Task: estimate the LDA result for the (100) surface of rutile VO2 [P42/mnm] (6.8 Å film).
Answer: γ_surf 1.09 J/m^2

Q: What does PBE give for NbWS4 [Pmmn]?
A: The electronic density of states near the Fermi level (within about 0.4 eV) is 0.427 states/eV per atom.

Q: What does SevenNet-l3i5 (machine-learned potential) give for rosiaite-type strontium metaantimonate?
A: The Hill-averaged shear modulus G_H is 44.37 GPa, the Young's modulus (Voigt–Reuss–Hill average) is 114.2 GPa, the elastic constant C11 is 207.8 GPa, the elastic constant C12 is 95.83 GPa, the elastic constant C13 is 45.05 GPa and the elastic constant C33 is 97.87 GPa.

Task: estimate the PET-OMAD-S (machine-learned potential) result for W₇Na [P4̄m2].
Answer: heat of formation 0.63 eV/atom